First-principles data

At the RPBE level, a threefold-coordinated Ga atom with one dangling bond and three N neighbours, near the interface between SiO2 and the polar faces of Al0.25Ga0.75N (0.6 Å into the Al0.25Ga0.75N from interface 1, the metal face, (0001), of Al0.25Ga0.75N against SiO2, total charge 0, reaction: Ga• + H2O → Ga-OH + H) (remark: one path at one site in one model; the released atom ends up bonded, not free; the products have a lower arrangement; not checked against measurements) shows an EFS relative to neutral DB + H2O(g) of 0.14 eV.